BaCsI₃ (001) surface [Pnma], 10.1 Å thick
functional: HSE06@PBE
electron affinity (EA): 1.51 eV

Hf₆O [P3̄1c], neutral interstitial H atom, supercell of 42 atoms, under hafnium-rich conditions
functional: DFT-r2SCAN
energy of formation: -0.28 eV

baddeleyite-type TiO2 [P21/c], (001) surface, 9.9 Å film
functional: DFT-r2SCAN
remark: doubtful: it includes the strain energy of another functional's geometry
surface energy: 0.98 J/m^2
measured: TiO2 (rutile, P42/mnm): mean surface energy = 2.2 J/m² (anhydrous surface)

hexagonal close-packed manganese (0001) surface, 4.0 Å thick
functional: DFT-r2SCAN
remark: doubtful
work function φ: 4.88 eV
measured: Mn (I-43m): work function = 3.83 eV (recommended value)